Calculated properties

Ru GB diffusion, Σ5 (001) twist boundary in fcc Ir
functional: RPBE
remark: the same calculation in r2SCAN missed its lab check
migration barrier of the pair of substitutional Ru and a vacancy on Ir sites (along [310]): 1.45 eV
migration barrier of the pair of substitutional Ru and a vacancy on Ir sites (along [-130]): 1.48 eV
migration barrier of the Ru interstitial or interstitialcy (along [310]): 0.94 eV
migration barrier of the Ru interstitial or interstitialcy (along [-130]): 0.94 eV